| compound | case | method | intragroup Cl-H bond length before the kick [Å] | H-Cl distance at its nearest contact with the surface (before the kick) [Å] | sum of Bader charges over the group's atoms prior to recoil [e] | q(Cl) of the kicked atom (Bader partitioning, before recoil) [e] |
|---|---|---|---|---|---|---|
| hydroxylated monoclinic HfO2(001), with 7.6 bridging OH per nm², then modified (added HCl: 7.6 per nm²) | recoil ejection of HCl from the surface, 1.06 nm² cell at 0 K, HCl (no covalent bonds to the surface, Cl highest) kicked as a whole along the outward normal | r2SCAN | 1.31 | 2.12 | -0.01 | -0.42 |